{"compound": "NbPt14W", "space_group": "P4/mmm", "method": "DFT (r2SCAN)", "permittivity at 633 nm (ε1)": -17, "permittivity at 633 nm (ε2)": 36}
{"compound": "BiCa2O6Rb3", "space_group": "C2/m", "method": "DFT (r2SCAN)", "hole mass (at 7° from [101]) [m_e]": 2.8, "hole mass (along [10−1]) [m_e]": 3.8, "hole mass (along b) [m_e]": 4.2}
{"compound": "AcCa3O12Ti4", "space_group": "Pm", "method": "r2SCAN+U", "resistivity times mean free path along worst axis [×10⁻¹⁶ Ω m²]": 54.3, "spin polarisation of current [%]": 100}
{"compound": "AgLaPdY", "space_group": "Amm2", "method": "DFT (r2SCAN)", "elastic constant (C11) [GPa]": 95.2, "elastic constant (C12) [GPa]": 55.0, "elastic constant (C13) [GPa]": 61.6, "elastic constant (C22) [GPa]": 77.9, "elastic constant (C23) [GPa]": 54.7, "elastic constant (C33) [GPa]": 107}
{"compound": "EuOsRhSi2", "space_group": "I-4m2", "method": "DFT (r2SCAN)", "electrons per atom (filled shells, Eu 5d)": 1.8, "band centre from the Fermi level (filled shells, Eu 5d) [eV]": -3.50, "electrons per atom (filled shells, Eu 4f)": 6.7, "band centre from the Fermi level (filled shells, Eu 4f) [eV]": -0.42, "electrons per atom (filled shells, Os 5d)": 7.2, "band centre from the Fermi level (filled shells, Os 5d) [eV]": -2.72}
{"compound": "CeIn2GaBr6", "space_group": "P21/c", "method": "r2SCAN+U", "theoretical least direct gap [eV]": 2.10}
{"compound": "BiLa8Sn5", "space_group": "I-4", "method": "DFT (r2SCAN)", "field gradient Vzz (Bi) [×10²¹ V/m²]": 17.5, "field gradient's asymmetry (Bi)": 0.00, "quadrupole coupling size (Bi) [MHz]": 178, "highest NQR line (Bi) [MHz]": 29.7}
{"compound": "Pd5Pt4", "space_group": "I4/mmm", "method": "DFT (r2SCAN)", "mean Bader basin volume (Pd) [Å³]": 14.5, "mean Bader basin volume (Pt) [Å³]": 16.1}
{"compound": "Pt12Ga3Sn", "space_group": "P4/mmm", "method": "DFT (r2SCAN)", "mean Bader charge (Pt) [e]": -0.35, "mean Bader charge (Ga) [e]": 0.99, "mean Bader charge (Sn) [e]": 1.24}
{"compound": "B2GeRu5Y2", "space_group": "P4/mbm", "method": "DFT (r2SCAN)", "volume [Å³ per atom]": 13.9}
{"compound": "Au5LiPd2", "space_group": "I4/mmm", "method": "DFT (r2SCAN)", "mean Bader charge (Li) [e]": 0.88, "mean Bader charge (Pd) [e]": 0.05, "mean Bader charge (Au) [e]": -0.19}
{"compound": "La2Pd3Cu2", "space_group": "Cmcm", "method": "DFT (r2SCAN)", "electrons per atom (filled shells, La 5d)": 2.1, "band centre from the Fermi level (filled shells, La 5d) [eV]": -2.61, "electrons per atom (filled shells, La 4f)": 0.2, "band centre from the Fermi level (filled shells, La 4f) [eV]": -2.39, "electrons per atom (filled shells, Pd 4d)": 9.3, "band centre from the Fermi level (filled shells, Pd 4d) [eV]": -3.17}
{"compound": "BaF8In2", "space_group": "C2/m", "method": "DFT (r2SCAN)", "mean Bader charge (Ba) [e]": 1.75, "mean Bader charge (In) [e]": 2.23, "mean Bader charge (F) [e]": -0.78}
{"compound": "Cr4CuMnS8", "space_group": "F-43m", "method": "DFT (r2SCAN)", "elastic constant (C11) [GPa]": 134, "elastic constant (C12) [GPa]": 72.1, "elastic constant (C44) [GPa]": 37.2}
{"compound": "Ag2GeSbS4", "space_group": "Pmn21", "method": "hybrid DFT (HSE06)", "theoretical band gap with spin-orbit coupling [eV]": 0.00}
{"compound": "ScSnSr", "space_group": "P4/nmm", "method": "DFT (r2SCAN)", "log moment slope with log volume": 0.18, "hydrostatic bulk modulus [GPa]": 41.6}